{"compound": "TaV2W2Si10 (tantalum vanadium tungsten silicide)", "space_group": "C2", "system": "(001) facet", "method": "r²SCAN", "E_vac − E_F [eV]": 4.24}
{"compound": "Ti-V-Rh compound Ti5VRh6", "space_group": "P4/mmm", "system": "(101) facet", "method": "r²SCAN", "E_vac − E_F [eV]": 3.83}
{"compound": "Sr-Pd-Bi compound SrPd3Bi2", "space_group": "C2/m", "system": "(111) facet", "method": "r²SCAN", "E_vac − E_F [eV]": 3.54}
{"compound": "BiScS2 (bismuth scandium sulfide)", "space_group": "C2/c", "system": "(30-1) facet", "method": "r2SCAN+rVV10", "E_vac − E_F [eV]": 4.71}